We ran DFT-r2SCAN on an ordered alloy with Bi on 1 of 8 As sites in GaAs (space group F-43m) (neutral Ga8As7Bi cell of symmetry F-43m, in tension along [111], other stresses relaxed) (remark: not checked against measurements; earlier instabilities weren't tested) and found that its ideal tensile strength (first peak of the true stress) is 11.4 GPa, its engineering tensile strain at the peak stress is 15 % and its change in the ideal tensile strength from the pure host's is -13.0 %.